[r2SCAN with HSE06 band edges] hexagonal delafossite CuScO2, cobalt on the scandium site, in the growth that favours it most: formation energy for EF in the middle of the band gap = 0.22 eV
[r2SCAN+U] MnTi2O4 (I41/a), (110) surface, ending in half a plane of Mn over O, from the bulk band edges: E_vac − E_CBM = 3.18 eV
[HSE06] K2PdCl4 (111) surface (No. 123), outermost layer Cl, subsurface K2PdCl2, from the bulk band edges: E_vac − E_CBM = 4.14 eV
[r2SCAN] C14 MoBe2 (10-10) surface, outermost layer 2 Be, subsurface 2 Be and 2 Be and, on the other side, outermost layer Mo2Be, subsurface Mo2Be: averaged surface energy E_surf = 3.25 J/m^2, mean tensile surface stress averaged over in-plane directions = 2.0 N/m
[PBE0] monoclinic ZrO2 (No. 14), carbon on the oxygen site complexed with strontium on the zirconium site: complex binding energy for C_{O}²⁺ + Sr_{Zr}²⁻ → (C_{O}–Sr_{Zr})⁰ (positive means attraction) = 1.42 eV, complex binding energy for C_{O}⁺ + Sr_{Zr}²⁻ → (C_{O}–Sr_{Zr})⁻ (positive means attraction) = 1.04 eV, complex binding energy for C_{O}⁰ + Sr_{Zr}²⁻ → (C_{O}–Sr_{Zr})²⁻ (positive means attraction) = 0.49 eV, complex binding energy for C_{O}²⁻ + Sr_{Zr}²⁻ → (C_{O}–Sr_{Zr})⁴⁻ (positive means attraction) = -1.46 eV
[r2SCAN] CuP2O6 (C2/c), neutral O vacancy, site 8f at 0.22 0.41 0.83, O-rich: ΔEf = 3.94 eV
[r2SCAN] NdNiGe3 (131) surface (No. 65), outermost layer NiGe3, subsurface 2 Nd: Δz of surface Ni (positive away from the slab center) = -0.43 Å
[DD-RSH-CAM] MgCd2ZnTe4 (No. 82), missing zinc atom (remark: further charges may be stable): charge-state transition level (2+/0) referenced to the VBM = 0.41 eV, charge-state transition level (2+/0) under the CBM = 2.22 eV, charge-state transition level (0/-) referenced to the VBM = 0.93 eV, charge-state transition level (0/-) under the CBM = 1.70 eV, charge-state transition level (-/2-) referenced to the VBM = 0.97 eV, charge-state transition level (-/2-) under the CBM = 1.66 eV
[r2SCAN] monoclinic HfO2 (No. 14), silicon on the hafnium site complexed with a missing hafnium atom (remark: the host may rearrange around Si_Hf–v_Hf(0); Si_Hf–v_Hf can rearrange into a lower defect): metastable charge-state transition level (0/-) referenced to the VBM = 1.16 eV
[HSE06] Lu3B5O12 (No. 53), magnesium on the lutetium site, site 8i at 0.14 0.0 0.31 (remark: further charges may be stable): charge-state transition level (0/-) referenced to the VBM = 0.64 eV, charge-state transition level (0/-) under the CBM = 6.53 eV
[DD-RSH-CAM] In3AlAs4 (P-43m), As on Al's site: ZPL energy for electron capture by the +2 charge state = 0.59 eV, lattice reorganization energy λ (e⁻ capture, initial q = +2) = 0.18 eV, average phonon energy for electron capture in charge state +2 = 24 meV, lower limit of the Huang-Rhys parameter for electron capture at q = +2 = 7.4, classical electron capture barrier for charge state +2 = 0.24 eV, free-to-bound emission peak (radiative electron capture, initial q = +2) = 0.41 eV
[HSE06] beta-Si3N4, aluminum on the silicon site complexed with a missing nitrogen atom: complex binding energy for EF at the VBM (positive means attraction) = 1.65 eV, complex binding energy for EF at midgap (positive means attraction) = 1.41 eV, complex binding energy for EF at the CBM (positive means attraction) = -1.28 eV, complex binding energy for neutral pair from neutral constituents (positive means attraction) = 3.70 eV